DFT results

Calculations on Fe4Ni2InGa (P-4m2) with DFT-PBEsol yield a near-Fermi-level density of states (DOS, window half-width ≈ 0.2 eV) of 0.582 states/eV per atom, a spin polarization around the Fermi energy of -17.25 % and a highest spin magnetic moment among all atomic sites of 2.658 μ_B.

With MACE-MPA-0 (machine-learned potential), we obtain for tetragonal CrRh₉V₂ (P4/mmm, #123) a Voigt–Reuss–Hill shear modulus of 150.6 GPa, a Hill Young's modulus EH of 378.4 GPa, an elastic constant C11 of 415.2 GPa, an elastic constant C12 of 184.8 GPa, an elastic constant C13 of 181.4 GPa and an elastic constant C33 of 402.5 GPa.

Calculations on rhombohedral GaN₂Sb (R-3m, #166) with DFT-PBEsol yield an average volume per atom of 12 A^3/atom.

Calculations on trigonal S₂Se₂Te₂TiW₂ (P3m1, #156) with r2SCAN+D3(BJ) yield a near-Fermi-level density of states (DOS, window half-width ≈ 0.2 eV) of 0.311 states/eV per atom, a spin polarization around the Fermi energy of 42.33 % and a highest spin magnetic moment among all atomic sites of 0.844 μ_B.

With DFT-r2SCAN, we obtain for CoAg3Cu4 (P2/m) a calculated Eg of 0.0 eV.

Calculations on hexagonal AgAl₂InO₄ (P-6m2, #187) with DFT-PBEsol yield an E_f of -2.1 eV per atom.

Calculations on orthorhombic CdCsF₅Rb₂ (Immm, #71) (biaxially strained by -2.25% in the (100) plane, cell otherwise fixed) with DFT-PBEsol yield a strain-induced change in total energy of 7.245 meV atom⁻¹ and a mean in-plane stress (negative in compression) of -2.242 GPa.

Calculations on cubic Ba₂BrKO₆ (Fm-3m, #225) with MACE-MPA-0 (machine-learned potential) yield a polycrystalline longitudinal sound velocity of 4.787 km s⁻¹, a transverse sound velocity vt of the polycrystalline aggregate of 2.625 km s⁻¹ and a Debye temperature from elastic wave velocities of 349.8 K.

With DFT-PBEsol, we obtain for tetragonal BaLi₂O₄Si (I-42m, #121) (-1% isotropic strain within the (100) plane) an energy at which optical absorption first reaches 10 per micrometre of 5.984 eV, a 589 nm reflectivity of 9.098 %, a refractive index n (λ = 589 nm) of 1.864, an extinction coefficient at 589 nm of 0.000, a refractive index n (λ = 193 nm) of 2.411 and an extinction coefficient at 193 nm of 0.260.

Calculations on cubic CrMnV₂ (Fm-3m, #225) with SOGGA11 yield an elastic constant C44 of 67.04 GPa, a Poisson's ratio (Voigt–Reuss–Hill average) of 0.305, a polycrystalline longitudinal sound velocity of 6.845 km s⁻¹, a transverse sound velocity vt of the polycrystalline aggregate of 3.627 km s⁻¹ and a Debye temperature from elastic wave velocities of 516.0 K.

With DFT-PBEsol, we obtain for tetragonal AuScSn₅ (P4/mmm, #123) (remark: doubtful) a near-Fermi-level density of states (DOS, window half-width ≈ 0.2 eV) of 0.540 states/eV per atom.

With r2SCAN+rVV10, we obtain for orthorhombic Co₄MoNi₂W (Cmmm, #65) (-1.2% isotropic strain within the (010) plane) a near-Fermi-level density of states (DOS, window half-width ≈ 0.2 eV) of 1.053 states/eV per atom, a strain-induced change in total energy of 3.944 meV atom⁻¹ and a mean in-plane stress (negative in compression) of -4.961 GPa.